First-principles data

r²SCAN gives carbon-site boron (site 2 of 5) in TiSi3TaC5 [P3m1] (1/20 substitution) a lattice parameter along the a axis of 3.210 Å, a c lattice constant of 13.22 Å, a mean distance between the dopant and its 4 nearest neighbours of 1.972 Å and a relative variation of the volume per atom of 1.081 %.
r²SCAN gives indium-site lead in Y-Rh-Ag-In compound Y3Rh2AgIn3 [P-62m] (dopant: Pb, 16.7%) a lattice parameter along the a axis of 7.726 Å, a c lattice constant of 3.816 Å, a mean distance between the dopant and its 4 nearest neighbours of 2.879 Å and a relative variation of the volume per atom of 0.685 %.
GGA-PBEsol gives a thin film exposing the (010) face of Y2CuTe (yttrium copper telluride) (thickness ≈ 11 Å, indices referred to the ordered cell) a lattice parameter along the a axis of 4.027 Å, a cell length b of 4.330 Å, an average nearest-neighbor distance ⟨dNN⟩ of 2.851 Å and an out-of-plane distance between the outermost atoms of 8.961 Å.
r²SCAN predicts that boron-site gallium (site 1 of 3) in BaYB12 (barium yttrium boride) [P4/mmm] (1/24 substitution) has a lattice parameter along the a axis of 4.201 Å, a c lattice constant of 8.635 Å, a mean distance between the dopant and its 5 nearest neighbours of 2.043 Å and a relative variation of the volume per atom of 4.899 %.
HSE predicts that Al5N3As2 [C2] has a lattice parameter along the a axis of 10.68 Å, a cell length b of 4.862 Å, a c lattice constant of 7.626 Å, a density of 3.812 g/cm3, an average nearest-neighbor distance ⟨dNN⟩ of 2.017 Å and an interaxial angle β in the conventional cell of 134.0 °.
r²SCAN gives MgRu2Ge2 (magnesium ruthenium germanide) [I4/mmm] a lattice parameter along the a axis of 4.215 Å, a c lattice constant of 9.537 Å, a density of 7.285 g/cm3, an average nearest-neighbor distance ⟨dNN⟩ of 2.562 Å and a closest atom–atom distance of 2.407 Å.
r²SCAN predicts that the Ir-In-Sn compound Ir5In2Sn5 [I4mm] has a lattice parameter along the a axis of 8.594 Å and a c lattice constant of 6.470 Å.
r²SCAN predicts that tellurium-site arsenic in stannite-type Cu2CdSiTe4 (1/16 substitution) has a lattice parameter along the a axis of 6.099 Å, a c lattice constant of 11.86 Å, a mean distance between the dopant and its 4 nearest neighbours of 2.419 Å and a relative variation of the volume per atom of -1.562 %.
r²SCAN predicts that titanium-site vanadium in Ti-Pd-Zn compound TiPd2Zn [I4/mmm] (1/8 substitution) has a lattice parameter along the a axis of 3.945 Å, a c lattice constant of 7.460 Å, a mean distance between the dopant and its 12 nearest neighbours of 2.739 Å and a relative variation of the volume per atom of -0.139 %.
r²SCAN gives arsenic-site palladium in enargite Cu3AsS4 (1/4 substitution) a lattice parameter along the a axis of 7.411 Å, a cell length b of 6.384 Å, a c lattice constant of 6.117 Å, a mean distance between the dopant and its 4 nearest neighbours of 2.312 Å and a relative variation of the volume per atom of -0.032 %.
r²SCAN predicts that aluminum-site nickel (site 3 of 3) in Ag-Al compound Ag4Al3 [I4mm] (1/15 substitution) has a lattice parameter along the a axis of 2.838 Å, a c lattice constant of 28.50 Å, a mean distance between the dopant and its 12 nearest neighbours of 2.801 Å and a relative variation of the volume per atom of -1.377 %.
r²SCAN predicts that germanium-site indium in Ru4GeSi3 [P4/mmm] (1/4 substitution) has a lattice parameter along the a axis of 2.942 Å, a c lattice constant of 11.87 Å, a mean distance between the dopant and its 8 nearest neighbours of 2.670 Å and a relative variation of the volume per atom of 1.363 %.
GGA-PBEsol gives aluminum-site silicon (14-fold site) in Fe-Al compound FeAl2 [Fd-3m] (1/16 substitution) a lattice parameter along the a axis of 10.80 Å, a mean distance between the dopant and its 14 nearest neighbours of 2.766 Å and a relative variation of the volume per atom of -0.487 %.
r²SCAN predicts that PdCu3 [I4/mmm] has a lattice parameter along the a axis of 3.710 Å, a c lattice constant of 7.202 Å, a density of 9.954 g/cm3, an average nearest-neighbor distance ⟨dNN⟩ of 2.585 Å and a closest atom–atom distance of 2.585 Å.
GGA-PBEsol gives the Fe-Au-Ag compound FeAu2Ag6 [P-1] a lattice parameter along the a axis of 3.950 Å, a cell length b of 6.317 Å, a c lattice constant of 6.502 Å, a density of 12.46 g/cm3, an average nearest-neighbor distance ⟨dNN⟩ of 2.777 Å and a mean Fe–neighbor distance (12 nearest neighbors) of 2.815 Å.
r²SCAN predicts that CuAuIn [Imma] (remark: doubtful: the k-mesh, or the interpolation on it, may be too coarse) has a lattice parameter along the a axis of 5.630 Å and a cell length b of 6.745 Å.
r²SCAN gives Te substituting for At in Ca2AgO6At [R3] (1 in 4) a lattice parameter along the a axis of 5.752 Å, a c lattice constant of 14.68 Å, a mean distance between the dopant and its 6 nearest neighbours of 1.943 Å and a relative variation of the volume per atom of -2.221 %.
r²SCAN predicts that Hg3CdS2Te2 [Cm] has a lattice parameter along the a axis of 7.648 Å, a cell length b of 4.418 Å, a c lattice constant of 14.69 Å, a density of 7.021 g/cm3, an average nearest-neighbor distance ⟨dNN⟩ of 2.638 Å and a mean S–neighbor distance (4 nearest neighbors) of 2.622 Å.
r²SCAN predicts that boron-site phosphorus in MgRh2PtB (magnesium rhodium platinum boride) [P4/mmm] (1/8 substitution) has a lattice parameter along the a axis of 4.124 Å, a c lattice constant of 4.154 Å, a mean distance between the dopant and its 6 nearest neighbours of 2.162 Å and a relative variation of the volume per atom of 2.615 %.
r²SCAN predicts that the Nb-Cu-Zn compound NbCu2Zn3 [P4/mmm] has a lattice parameter along the a axis of 2.862 Å, a c lattice constant of 9.932 Å, a density of 8.492 g/cm3, an average nearest-neighbor distance ⟨dNN⟩ of 2.568 Å and a closest atom–atom distance of 2.517 Å.
r²SCAN predicts that B2 TiCo [Pm-3m] has a lattice parameter along the a axis of 2.990 Å, a density of 6.635 g/cm3, an average nearest-neighbor distance ⟨dNN⟩ of 2.589 Å and a mean Ti–neighbor distance (8 nearest neighbors) of 2.589 Å. Measurements on it find a = 2.99 Å (A2, probably ordered as B2 type).
HSE gives Mg2Zn3Se4Te [R3m] a lattice parameter along the a axis of 4.156 Å, a c lattice constant of 51.50 Å, a density of 4.450 g/cm3, an average nearest-neighbor distance ⟨dNN⟩ of 2.515 Å and a closest atom–atom distance of 2.465 Å.
HSE predicts that Pb3Ga3Ge2SbO14 [P321] has a lattice parameter along the a axis of 8.482 Å and a c lattice constant of 5.130 Å.
r²SCAN gives cadmium-site lithium in Mg2CdZn2O5 (magnesium cadmium zinc oxide) [I-4m2] (1/5 substitution) a lattice parameter along the a axis of 3.261 Å, a c lattice constant of 23.31 Å, a mean distance between the dopant and its 4 nearest neighbours of 2.033 Å and a relative variation of the volume per atom of -1.631 %.
GGA-PBEsol predicts that Er substituting for Pb in PbSe2 [I4/mcm] (1 in 8) has a lattice parameter along the a axis of 6.355 Å, a c lattice constant of 7.665 Å, a mean distance between the dopant and its 8 nearest neighbours of 2.986 Å and a relative variation of the volume per atom of -1.490 %.
r²SCAN gives oxygen-site chlorine (site 1 of 3) in CdGa2O4 (cadmium gallium oxide) [Ama2] (1/24 substitution) a lattice parameter along the a axis of 8.490 Å, a cell length b of 8.592 Å, a c lattice constant of 5.332 Å, a mean distance between the dopant and its 2 nearest neighbours of 2.364 Å and a relative variation of the volume per atom of 4.614 %.
r²SCAN+D3(BJ) predicts that Ga substituting for Zn in CdZnI4 [P-4m2] (1 in 4) has a lattice parameter along the a axis of 4.297 Å, a c lattice constant of 12.76 Å, a mean distance between the dopant and its 4 nearest neighbours of 2.803 Å and a relative variation of the volume per atom of 1.955 %.
GGA-PBEsol predicts that vanadium-site phosphorus in wakefieldite-(Nd) (neodymium orthovanadate) (1/6 substitution) has a lattice parameter along the a axis of 7.261 Å, a c lattice constant of 6.328 Å, a mean distance between the dopant and its 4 nearest neighbours of 1.558 Å and a relative variation of the volume per atom of -1.155 %.
GGA-PBEsol predicts that the Pt-Ni-Cu-Al compound PtNi2Cu3Al6 [Fmm2] has a lattice parameter along the a axis of 5.900 Å, a cell length b of 5.917 Å and a c lattice constant of 17.52 Å.
r²SCAN predicts that titanium-site hafnium in Ti-Nb compound TiNb2 [I4/mmm] (1/9 substitution) has a lattice parameter along the a axis of 3.317 Å, a c lattice constant of 9.761 Å, a mean distance between the dopant and its 14 nearest neighbours of 3.101 Å and a relative variation of the volume per atom of 1.127 %.
GGA-PBEsol gives rubidium-site barium (next to 8 Rb and 6 Sb) in Rb5CuSb2 (rubidium copper antimonide) [R-3m] (1/20 substitution) a lattice parameter along the a axis of 6.143 Å, a c lattice constant of 28.52 Å, a mean distance between the dopant and its 14 nearest neighbours of 4.082 Å and a relative variation of the volume per atom of 0.729 %.
r²SCAN gives Bi substituting for Ge (site 3 of 3) in SnGe3O8 [Pmmm] (1 in 9) a lattice parameter along the a axis of 3.017 Å, a cell length b of 6.484 Å, a c lattice constant of 6.459 Å, a mean distance between the dopant and its 6 nearest neighbours of 2.126 Å and a relative variation of the volume per atom of 5.021 %.